Computed values

rVV10 predicts that C<sub>6</sub>H<sub>14</sub>O<sub>5</sub> (C2, No. 5) (pressure: 1.5 GPa) has a CBM effective mass of 3.27 m_0.